Simulation summary

## monoclinic HfO2, Ti_Hf-Li_i pair, charge 0, spin 1/2, about C1 symmetry, nucleus: O with 1 Li at 2.07 Å, 3 Hf at 2.17 to 2.25 Å and 1 Ti at 2.24 Å, 2.24 Å from the atom with the most spin
HSE06 results
principal ¹⁷O hyperfine value (smallest in size): -1.90 MHz
principal ¹⁷O hyperfine value (middle in size): 3.61 MHz
principal ¹⁷O hyperfine value (largest in size): 4.13 MHz
core-polarization part of the isotropic ¹⁷O hyperfine coupling: 0.39 MHz

## hafnon (HfSiO4), B_Si-Y_Hf pair, charge -1, spin 1/2, about Cs symmetry, nucleus: O with 1 B at 1.49 Å and 2 Hf at 2.21 to 2.45 Å, 2.04 Å from the atom with the most spin
HSE06 results
principal ¹⁷O hyperfine value (smallest in size): 14.1 MHz
principal ¹⁷O hyperfine value (middle in size): 14.4 MHz
principal ¹⁷O hyperfine value (largest in size): -218 MHz
core-polarization part of the isotropic ¹⁷O hyperfine coupling: 65.5 MHz

## cubic Y2O3 (Ia-3), Cl on O's site, charge 0, spin 1/2, about C1 symmetry, nucleus: O with 4 Y at 2.23 to 2.29 Å, 3.87 Å from the atom with the most spin
HSE06 results
principal ¹⁷O hyperfine value (smallest in size): -10.8 MHz
principal ¹⁷O hyperfine value (middle in size): -11.0 MHz
principal ¹⁷O hyperfine value (largest in size): -18.6 MHz
core-polarization part of the isotropic ¹⁷O hyperfine coupling: 1.65 MHz

## GaAs, O_As-H_i pair, charge +1, spin 1/2, about Cs symmetry, nucleus: O with 1 H at 0.99 Å and 2 Ga at 2.02 to 2.03 Å, part of the defect, 3.24 Å from the atom with the most spin
HSE06 results
remark: this charge is never the stable one
principal ¹⁷O hyperfine value (smallest in size): -82.4 MHz
principal ¹⁷O hyperfine value (middle in size): -82.5 MHz
principal ¹⁷O hyperfine value (largest in size): -111 MHz
core-polarization part of the isotropic ¹⁷O hyperfine coupling: 6.04 MHz